Calculated properties

According to HSE06, the NaAcPo2(11-20) surface (space group R-3m, no. 166) (7.2-Å-thick slab) has a calculated lowest direct band-gap energy E_dir of 1.329 eV.
According to WC, ordered Ba0.25Sr0.5Ca0.25S (space group Cmmm, no. 65) has a mean atomic volume of 27 A^3/atom.
According to SevenNet-0 (machine-learned potential), Zr4HfWPd2Si8 (space group Cm, no. 8) (remark: doubtful: it relaxed to a cell whose proportions differ from the given one's by over 8%) has a Voigt–Reuss–Hill shear modulus of 37.62 GPa, a Young's modulus E in the Hill approximation of 104.0 GPa, a maximum zone-centre phonon frequency ω_max of the modelled cell of 382.9 cm^-1, a Poisson's ratio (Voigt–Reuss–Hill average) of 0.382, a polycrystalline P-wave velocity of 5.156 km s⁻¹ and a transverse elastic wave velocity in the polycrystal of 2.256 km s⁻¹.
According to r2SCAN, a Zn-on-Li substitution (next to 4 Li and 4 Ni) in Li2NiIn (space group F-43m, no. 216) (1-in-16 replacement) has a unit cell dimension a of 6.150 angstrom, a doped-site bond distance d_avg, averaged over the 8 nearest neighbours of 2.610 angstrom and a relative variation of the volume per atom of -0.366 %.
At the PBEsol level, a Cd-on-Ag substitution in Y2RuAgC (space group P4/mmm, no. 123) (1-in-6 replacement) shows a substitution energy of -0.2 eV.
According to LDA, HfPdAgIn (space group F-43m) has a calculated electronic band gap of 0.0 eV.
According to PBEsol, BaNiSi (space group P4/nmm, no. 129) has a mean atomic volume of 26 A^3/atom.
According to HISS+SOC, a 2D slab of PbAt2 (space group P6_3mc, no. 186) (4 monolayers) has an EA of 4.5 eV.
At the M06-HF level, Ag3TeSe3F (space group R3m, no. 160) shows a median energy of optical excitations of 10.99 eV.
According to optB88-vdW, a (10-10) film of Na3Ba3As2Bi (about 7 Å thick (on the ordered crystal's own axes)) has an ionization potential of 2.4 eV.
According to PET-OMAD-S (machine-learned potential), a neutral S vacancy in Hf6NS (space group P-31c, no. 163) (relative to the pure elements, supercell of 32 atoms) has a formation enthalpy of 3.3 eV.
At the RS-DDH level, LT-TiPtGe shows a calculated largest energy gap near the Fermi level of 1.293 eV and a calculated ε(lowest unoccupied) − ε(highest occupied) of 1.293 eV.